Crystal & Symmetry & Method & Remark & Theoretical energy gap [eV] & lab value \\
\hline
MgHgSiS4 & I-4 & r2SCAN+rVV10 & - & 2.56 & - \\
CdBrF & Pnma & HSEsol & - & 3.72 & - \\
monoclinic HPO3 & #4 & r2SCAN+D4 & - & 6.91 & - \\
monoclinic PdSmKO3 & #12 & HSE06 & 4f levels left out & 2.46 & - \\
Be2AlF7 & R-3 & r2SCAN & - & 9.06 & - \\
BaS2O3 & P-1 & r2SCAN+rVV10 & - & 4.04 & - \\
orthorhombic ThBaO3 & #63 & HSE06 & - & 4.60 & - \\
tetragonal Sr3Si2O7 & #139 & r2SCAN & - & 4.65 & - \\
hexagonal Cd3CeAs3 & #194 & r2SCAN & - & 0.66 & - \\
tetragonal NbYO4 & - & r2SCAN+rVV10 & - & 4.34 & NbYO4 (C2/c): optical gap = 4.3 eV (luminescence excitation spectrum) \\
CsAsF6 & R-3 & PBE0 & - & 9.10 & - \\
orthorhombic SnCs2SbAs & #46 & HSE06 & - & 1.46 & - \\
LiBF4 & Cmcm & DD-r2SCANH & - & 15.82 & - \\
monoclinic Fe2CdF6 & #15 & HSE06 & - & 2.76 & - \\
tetragonal Li2KPS4 & #121 & DD-r2SCANH & - & 4.45 & - \\
Ti4Nb2C3Cl6 & C2/m & r2SCAN+D4 & - & 0.00 & - \\